Computed values

## baddeleyite-type HfO2, Ba–La complex (Ba_{Hf}–La_{Hf})
HSE06 results
binding energy for EF at midgap (positive means attraction): -0.11 eV
binding energy for EF at the CBM (positive means attraction): -0.11 eV

## monoclinic Ga2O3, Mg–S complex (Mg_{Ga}–S_{O})
PBE0 results
remark: Mg_Ga–S_O(+5) has rearranged away from the named sites; Mg_Ga–S_O(+5) may not be converged; S_O(+4) may not be converged; the host may rearrange around S_O(+4)
binding energy for Mg_{Ga} (q = +1) + S_{O} (q = +4) -> (Mg_{Ga}–S_{O}) (q = +5) (positive means attraction): 3.50 eV

## baddeleyite (ZrO2), C–Y complex (C_{O}–Y_{Zr})
HSE06 results
remark: the host may rearrange around C_O(+4)
binding energy for C_{O} (q = +4) + Y_{Zr} (q = -1) -> (C_{O}–Y_{Zr}) (q = +3) (positive means attraction): 1.31 eV

## α-Al2O3 in R-3c, Si on Al's site next to Ti on Al's site
HSE06 results
binding energy for EF at the VBM (positive means attraction): -0.36 eV
binding energy for EF at midgap (positive means attraction): 0.11 eV
binding energy for neutral pair from neutral constituents (positive means attraction): 1.97 eV

## ordered Hf0.5Zr0.5O2 in Pc, Ga–Y complex (Ga_{Hf}–Y_{Zr}), chemically ordered alloy
PBE0 results
binding energy for Ga_{Hf} (q = 0) + Y_{Zr} (q = 0) -> (Ga_{Hf}–Y_{Zr}) (q = 0) (positive means attraction): 1.26 eV
binding energy for Ga_{Hf} (q = -1) + Y_{Zr} (q = -1) -> (Ga_{Hf}–Y_{Zr}) (q = -2) (positive means attraction): -0.06 eV

## alpha-quartz SiO2, Hf–N complex (Hf_{Si}–N_{O})
HSE06 results
binding energy for Hf_{Si} (q = 0) + N_{O} (q = +1) + h⁺ -> (Hf_{Si}–N_{O}) (q = +2) (positive means attraction): 1.59 eV
binding energy for Hf_{Si} (q = 0) + N_{O} (q = +1) -> (Hf_{Si}–N_{O}) (q = +1) (positive means attraction): 0.18 eV
binding energy for Hf_{Si} (q = 0) + N_{O} (q = 0) -> (Hf_{Si}–N_{O}) (q = 0) (positive means attraction): -0.24 eV
binding energy for Hf_{Si} (q = 0) + N_{O} (q = -1) -> (Hf_{Si}–N_{O}) (q = -1) (positive means attraction): -0.21 eV

## 4H-SiC in P63mc, P–C complex (P_{Si}–C_{i})
r2SCAN results
binding energy for P_{Si} (q = +1) + C_{i} (q = +2) -> (P_{Si}–C_{i}) (q = +3) (positive means attraction): -1.15 eV
binding energy for P_{Si} (q = +1) + C_{i} (q = +1) -> (P_{Si}–C_{i}) (q = +2) (positive means attraction): -0.37 eV
binding energy for P_{Si} (q = +1) + C_{i} (q = 0) -> (P_{Si}–C_{i}) (q = +1) (positive means attraction): 0.42 eV
binding energy for P_{Si} (q = +1) + C_{i} (q = -1) -> (P_{Si}–C_{i}) (q = 0) (positive means attraction): 1.33 eV
binding energy for P_{Si} (q = +1) + C_{i} (q = -2) -> (P_{Si}–C_{i}) (q = -1) (positive means attraction): 2.04 eV

## cubic Sc2O3 in Ia-3, Zr on Sc's site next to a vacancy of Sc
HSE06 results
remark: the host may rearrange around Zr_Sc–v_Sc(+2); the host may rearrange around v_Sc(+1)
binding energy for Zr_{Sc} (q = +1) + V_{Sc} (q = +1) -> (Zr_{Sc}–V_{Sc}) (q = +2) (positive means attraction): 0.17 eV

## β-Si3N4, vacancy–H complex (V_{N}–H_{i})
HSE06 results
binding energy for EF at the VBM (positive means attraction): -0.93 eV
binding energy for EF at the CBM (positive means attraction): 0.14 eV

## InGaZnO4 in P2/m, Al–H complex (Al_{Ga}–H_{i}), chemically ordered alloy
r2SCAN results
binding energy for Al_{Ga} (q = 0) + H_{i} (q = +1) -> (Al_{Ga}–H_{i}) (q = +1) (positive means attraction): 0.02 eV

## diamond cubic Si in Fd-3m, vacancy of Si next to interstitial H
HSE06 results
remark: the host may rearrange around v_Si(-2)
binding energy for EF at the CBM (positive means attraction): 1.85 eV